clean α-Al₂O₃(0001) surface, C atom (bonded to 2 H, N and C) of intact adsorbed HNEtMe, coverage 0.73 × 10¹⁴ cm⁻² by PBEsol ΔSCF on r2SCAN+rVV10 geometries (remark: not checked against measurements) → core-level C 1s binding-energy shift (relative to C bonded to 2 H, N and C in gaseous HNEtMe) 0.28 eV
α-cristobalite SiO2(101) with 4.9 single silanols per nm², C atom (in C4H12N2Si; bonded to 3 H and N; one of 4 alike) of the adsorbed product of the step O-SiH(NMe2)2* + H → O-Si(NMe2)2* + H2 (earlier: SiH(NMe2)3 binds at O-H and loses NMe2 as HNMe2), coverage 0.61 per nm² by HSE06 ΔSCF on r2SCAN+rVV10 geometries (remark: not checked against measurements; the product may have lower forms) → core-level C 1s binding-energy shift (relative to C bonded to 3 H and N in gaseous SiH(NMe2)3) 0.00 eV
4H-SiC slab with a bare (11-20) face, C atom (in C5H7O2; bonded to 3 H and C; one of 2 alike) of reacted acetylacetone (enol) (split into C5H7O2 (on C and Si) and H (on C)), coverage 0.93 × 10¹⁴ cm⁻² by r2SCAN ΔSCF on r2SCAN+rVV10 geometries (remark: not checked against measurements; other products may be lower) → core-level C 1s binding-energy shift (relative to C bonded to 3 H and C in gaseous Hacac, a mean over 2 such atoms) -1.11 eV, initial-state part of the C 1s shift (relative to C bonded to 3 H and C in gaseous Hacac, a mean over 2 such atoms) 0.25 eV, final-state (screening) part of the C 1s shift (relative to C bonded to 3 H and C in gaseous Hacac, a mean over 2 such atoms) -1.36 eV
bare β-Si3N4(0001), C atom (bonded to H, 2 C and Co; one of 5 alike) of intact adsorbed CoCp(CO)2, coverage 0.67 per nm² by r2SCAN ΔSCF on r2SCAN+rVV10 geometries (remark: not checked against measurements; the surface is metastable, as it has a lower form) → core-level C 1s binding-energy shift (relative to C bonded to H, 2 C and Co in gaseous CoCp(CO)2) -0.53 eV, initial-state part of the C 1s shift (relative to C bonded to H, 2 C and Co in gaseous CoCp(CO)2) 0.62 eV, final-state (screening) part of the C 1s shift (relative to C bonded to H, 2 C and Co in gaseous CoCp(CO)2) -1.15 eV
F-terminated amorphous HfO₂ (6.7 F nm⁻²), C atom (bonded to 3 H and Al; C-Al 1.97 Å) of intact adsorbed AlMe2Cl, coverage 0.84 × 10¹⁴ cm⁻² by PBEsol ΔSCF on r2SCAN+rVV10 geometries (remark: not checked against measurements; one small patch, and a learned potential made the glass; the surface is metastable, as it has a lower form) → core-level C 1s binding-energy shift (relative to C bonded to 3 H and Al in gaseous AlMe2Cl) -1.22 eV
bare Mo(110), C atom (in C14H20HfO; bonded to 3 C, and to Mo of the surface) of reacted Hf(MeCp)2Me(OMe) (rearranged), coverage 0.65 per nm² by PBEsol ΔSCF on r2SCAN+rVV10 geometries (remark: not checked against measurements; other products may be lower) → core-level C 1s binding-energy shift (relative to C bonded to 3 C and Hf in gaseous Hf(MeCp)2Me(OMe), after adding the adsorbate-free surface's work function) -1.26 eV
hydroxylated wurtzite ZnO(10-10) with 3.0 terminal OH, 3.0 bridging OH and 3.0 H₂O per nm², C atom (in CHO2; bonded to H and 2 O) of reacted HCOOH (split into CHO2 (on Zn) and H (on O)), coverage 0.75 × 10¹⁴ cm⁻² by r2SCAN ΔSCF on r2SCAN+rVV10 geometries (remark: not checked against measurements; other products may be lower; less sure, as electrons probably drifted into a level that the hole pulls down) → core-level C 1s binding-energy shift (relative to C bonded to H and 2 O in gaseous HCOOH) -2.59 eV, final-state (screening) part of the C 1s shift (relative to C bonded to H and 2 O in gaseous HCOOH) -2.13 eV